TiNi₄Zn₂Ge (No. 71)
functional: r²SCAN+rVV10
mean atomic volume: 12 A^3/atom